Calculations on Nb6ReAl (space group Pm-3) with PET-MAD-S 1.6 (machine-learned potential) yield a Hill-averaged shear modulus G_H of 38.48 GPa, a Young's modulus (Voigt–Reuss–Hill average) of 106.2 GPa, a c11 of 208.9 GPa, a c12 of 117.2 GPa, a c44 of 34.21 GPa and a Voigt-Reuss-Hill Poisson ratio ν_VRH of 0.380.

With DFT-PBEsol, we obtain for Pb3Hg2SSe4 (space group R3m) (at the lattice parameters of Cd3Hg2SSe4) (remark: without LO-TO splitting) a highest-frequency Γ mode without LO–TO splitting of 240 1/cm.

With MACE-MPA-0 (machine-learned potential), we obtain for chalcopyrite magnesium silicon nitride (space group I-42d) an average volume per atom of 10.8 Å^3/atom.

With MACE-MPA-0 (machine-learned potential), we obtain for TlK4CuO2S (space group P4/mmm) a Hill-averaged shear modulus G_H of 8.07 GPa, a Young's modulus (Voigt–Reuss–Hill average) of 21.75 GPa, a c11 of 38.65 GPa, a c12 of 6.63 GPa, a c13 of 19.22 GPa and a c33 of 60.74 GPa.

Calculations on PtAgCu3 (space group Cm) with DFT-r2SCAN yield a theoretical band gap of 0.00 eV.

With DFT-r2SCAN, we obtain for PtZn2Ga (space group P4/mmm) (remark: doubtful) an average Fermi velocity of 10.14 10⁵ m/s.

Calculations on tetragonal barium peroxide with DFT (LDA) yield a theoretical smallest valence-to-conduction band gap at the same k-point of 2.007 eV.

Calculations on TaPtCu4 (space group F-43m) with EAM (force field) (remark: without LO-TO splitting) yield a highest-frequency Γ mode without LO–TO splitting of 407 1/cm.

With DFT-HSE06, we obtain for CaZrIr2 (space group P4/mmm) (biaxially strained by -1.5% in the (001) plane) a theoretical band gap of 0.00 eV.

Calculations on AgTlSSe (space group I212121) with MACE-MPA-0 (machine-learned potential) yield a formation energy of -0.18 eV per atom.

Calculations on LiScNiSi (space group F-43m) (+1.2% biaxial strain in the (001) plane) with DFT-HSE06 (remark: without LO-TO splitting) yield a highest-frequency Γ mode without LO–TO splitting of 453 1/cm.

Calculations on D019 Fe3Ga with PBEsol+SOC yield a density of states within about 0.2 eV of the Fermi energy of 0.764 states/eV per atom, a maximum local spin moment of 2.142 μB and a largest orbital moment magnitude on any atom of 0.050 μB. In the lab, Fe3Ga (Fm-3m) shows an ordered moment of 2.18 μB (for Fe, 298 K, site D).

Calculations on GaB2NP2 (space group P3m1) (at the lattice parameters of GaB2NAs2) with DFT-HSE06 yield a theoretical band gap of 1.50 eV.

With DFT-PBEsol, we obtain for WGeSi (space group P4/mmm) a density of states within about 0.2 eV of the Fermi energy of 0.188 states/eV per atom, a Hill-averaged shear modulus G_H of 170.1 GPa, a Young's modulus (Voigt–Reuss–Hill average) of 402.2 GPa, a c11 of 388.3 GPa, a c12 of 132.2 GPa and a c13 of 99.83 GPa.

Calculations on MgTiPtIr (space group F-43m) with SOGGA11 yield a formation energy of -0.80 eV per atom.

With DFT-PBEsol, we obtain for Ti5Ru (space group P4/mmm) a minimum optical phonon frequency ω_min at the Γ point (imaginary modes negative) of 107.9 1/cm.

With DFT-PBEsol, we obtain for B4PSb3 (space group R3m) (remark: without LO-TO splitting) a highest-frequency Γ mode without LO–TO splitting of 744 1/cm.

With DFT-r2SCAN, we obtain for LuGa3Al2P6 (space group P3m1) a theoretical density of 3.980 g/cc, an average nearest-neighbor distance of 2.393 Å, a unit-cell parameter a of 3.908 Å, a unit-cell parameter c of 19.68 Å and an average distance from the Lu site to its 4 nearest neighbors of 2.594 Å.

Calculations on Ca3MgRh4N4 (space group I-42m) with TPSS (remark: doubtful: it includes the strain energy of another functional's geometry) yield a ΔH_mix relative to CaRhN (P42/mmc) and MgRhN (P42/mmc) of 2.404 meV per atom.

With DFT-PBEsol, we obtain for bismuth antimonate (space group Cm) a bulk elastic modulus of 99 GPa.

Calculations on Ti3RhCo2 (space group P4/mmm) with MACE-MPA-0 (machine-learned potential) yield an average volume per atom of 13.8 Å^3/atom.

Calculations on Ir5Ni (space group P4/mmm) with DFT-PBEsol yield a density of states within about 0.4 eV of the Fermi energy of 1.090 states/eV per atom.

Calculations on CuSiO3 (space group Pmma) (+0.5% biaxial strain in the (001) plane) with PBEsol+DMFT (remark: not the ground state) yield a largest local d moment surviving at long times in the paramagnet of 0.858 μB and a largest instantaneous d-shell magnetic moment of 0.937 μB.

Calculations on gallium(III) arsenide with PET-OMat-S (machine-learned potential) yield a Tr(κ_L)/3 at 300 K of 31.08 W/m·K and an isotopically pure lattice thermal conductivity κ_pure at 300 K, averaged over x, y and z of 31.69 W/m·K. When it is measured, the thermal conductivity is 46 W/(m K) (typical value).

With HISS, we obtain for K2HSeI (space group P21/m) a theoretical band gap of 4.54 eV.

With DFT-r2SCAN, we obtain for Zn2HfTiO6 (space group R3) a direction-averaged hole mass m_h (harmonic mean) of 2.271 m_e.

Calculations on gallium orthoarsenate (space group I41/amd) with DFT-PBEsol yield a formation energy of -1.35 eV per atom. As measured, GaAsO4 (P3121) has a formation enthalpy of -240.6 kcal/mol (298 K).

With DFT-r2SCAN, we obtain for NaLiAu2F8 (space group C2/m) (biaxially strained by +3.6% in the (001) plane) (remark: doubtful: two programs disagree under PBEsol) a minimum optical phonon frequency ω_min at the Γ point (imaginary modes negative) of -96.20 1/cm.

With DFT-PBEsol, we obtain for Ga3Al5As4P4 (space group R3m) a c13 of 39.99 GPa, a c33 of 154.4 GPa, a c44 of 38.86 GPa, a Voigt-Reuss-Hill Poisson ratio ν_VRH of 0.262, a theoretical Vickers hardness (H_v, empirical model) of 6.688 GPa and a v_L (polycrystal) of 6.093 km s⁻¹.

With DFT-r2SCAN, we obtain for BaSI (space group Immm) a formation energy of -1.96 eV per atom.

With DFT-r2SCAN, we obtain for IrCuZnAl (space group I-4m2) (at the lattice parameters of IrCuZnGa) an average nearest-neighbor distance of 2.640 Å and an average distance from the Al site to its 12 nearest neighbors of 2.659 Å.

Calculations on CdZn3Se2Te2 (space group Cm) (biaxially strained by +2.4% in the (001) plane) with DFT-HSE06 yield a theoretical band gap of 1.37 eV.